DFT results

Within vdW-DF, Hf2GeS4Se2 [Cm] (-1.5% uniaxial strain along [010]) is found to have an energy relative to the unstrained cell of 1.972 meV/atom and a uniaxial stress, positive in tension of -1.667 GPa. monoclinic CdMgZnSSe2 [Cc, monoclinic] (under uniaxial strain of -0.75% in the [010] direction) was studied in MACE-MPA-0 (machine-learned potential), where its energy relative to the unstrained cell equals 0.235 meV/atom and its uniaxial stress, positive in tension equals -0.394 GPa. rhombohedral Sn3GeSi6 [R3m, rhombohedral] (shear strain of +3.38% between the [0001] and [11-20] directions) was studied in PET-MAD-S 1.6+D3(BJ) (machine-learned potential), where its energy relative to the unstrained cell equals 2.659 meV/atom and its shear stress equals 1.084 GPa. Within Stillinger-Weber (force field), zinc blende CdS (+2% uniaxial deformation along [110], cell otherwise fixed) is found to have an energy relative to the unstrained cell of 3.601 meV/atom and a uniaxial stress, positive in tension of 2.289 GPa. Within PET-OMat-S (machine-learned potential), orthorhombic MoW3 [Immm, orthorhombic] ((010) biaxial strain, ε = +2%) is found to have an energy relative to the unstrained cell of 18.29 meV/atom and a mean in-plane stress, positive in tension of 8.864 GPa. Within PBEsol+SOC, hexagonal CsPbCO3F [P-6m2, hexagonal] (+1.5% biaxial strain in (0001), no Poisson relaxation) is found to have an energy relative to the unstrained cell of 2.749 meV/atom and a mean in-plane stress, positive in tension of 1.593 GPa. Within r2SCAN, rhombohedral HgBe3S3Se [R3m, rhombohedral] (under uniaxial strain of +2% in the [11-20] direction) is found to have an energy relative to the unstrained cell of 2.186 meV/atom and a uniaxial stress, positive in tension of 1.953 GPa. Within PBEsol, Ga2SeTe2 [Imm2] (+2% biaxial strain in the (001) plane) is found to have an energy relative to the unstrained cell of 4.479 meV/atom and a mean in-plane stress, positive in tension of 1.192 GPa. Within PBEsol, cubic Ba2AlNbO6 [Fm-3m, cubic] (under uniaxial strain of -2.4% in the [111] direction) is found to have an energy relative to the unstrained cell of 7.205 meV/atom and a uniaxial stress, positive in tension of -7.780 GPa. tetragonal Li4OBr2 [I4/mmm, tetragonal] (under uniaxial strain of +1.5% in the [110] direction) was studied in PBEsol, where its energy relative to the unstrained cell equals 0.678 meV/atom and its uniaxial stress, positive in tension equals 0.979 GPa. Within r2SCAN, monoclinic Ba2CdB2O6 [C2/m, monoclinic] (under uniaxial strain of +1% in the [010] direction) is found to have an energy relative to the unstrained cell of 0.685 meV/atom and a uniaxial stress, positive in tension of 1.614 GPa. Within r2SCAN, cubic BaSi2 [P4_332, cubic] (under uniaxial strain of +0.5% in the [001] direction) is found to have an energy relative to the unstrained cell of 0.145 meV/atom and a uniaxial stress, positive in tension of 0.359 GPa.